{"formula": "AgIr₃La₂Sn₄", "sg": "No. 115", "xc": "r²SCAN", "⟨V_Bader⟩(La) [Å^3]": 22.8, "⟨V_Bader⟩(Ir) [Å^3]": 26.3, "⟨V_Bader⟩(Ag) [Å^3]": 20.4, "⟨V_Bader⟩(Sn) [Å^3]": 20.2}